Computed values

Pt₃Ag₂(110) surface (No. 139), 7.8 Å film by r2SCAN meta-GGA -> N(E) within ~0.2 eV of E_F 0.789 states/eV per atom